Formula & Space group & Theory & Remark & Result \\
\hline
rhombohedral Cd2 I2 S1 & R$\bar{3}$m, No. 166 & r2SCAN+rVV10 with independent particles and r2SCAN+rVV10's gap, where absorption reaches 1 per μm & by direct transitions alone, 0.60 eV above the indirect gap & photon energy at which absorption reaches 1 per μm 2.13 eV \\
trigonal Br2 Cd1 Sb2 & P$\bar{3}$m1, No. 164 & r2SCAN+D4 & or more & hole mass in the heaviest direction 50 mₑ \\